Computed values

optB86b-vdW gives Pt substituting for Hf in rock-salt HfN [Fm-3m] (1 in 16) a density of states within about 0.4 eV of the Fermi level of 0.295 states/eV per atom.
r2SCAN meta-GGA gives Cu3 S4 Sb1 [P-43m, cubic] a density of states within about 0.4 eV of the Fermi level of 0.310 states/eV per atom.